Calculated properties

rev-vdW-DF2 run on Co(CH3N(CH2)CH2CH2N(CH3)CH3) adsorbed on Si-terminated CoSi2(111) finished: total net Bader charge summed over the adsorbate atoms = 0.09 e, ΔΦ upon adsorption (1 adsorbate per 1.12 nm²) = -1.95 eV, wavenumber of the stiffest harmonic adsorbate mode = 3081 cm^-1
r²SCAN+rVV10 run on AlMe2Cl adsorbed on AlN(0001), with NH2 on three in four of the top Al atoms and NH3 on the rest, adsorbed as the whole molecule, 1.00 per square nanometre (remark: the slab has an unscreened polarization field) finished: q_ads (Bader, net) = 0.01 e, vacuum level shift upon adsorption = 1.51 eV
r²SCAN+rVV10 run on SnCl4 adsorbed on α-cristobalite SiO2(101) with 4.9 single silanols per nm², coverage 0.61 per nm², intact finished: q_ads (Bader, net) = -0.02 e, vacuum level shift upon adsorption = 0.44 eV
r²SCAN+rVV10 run on Hf(OMe)4 adsorbed on TiN(111), with a full layer of NH in the places of the next N, adsorbed as the whole molecule, 1.08 per square nanometre (remark: an idealized termination) finished: q_ads (Bader, net) = -0.11 e, adsorption-induced work function change = 1.63 eV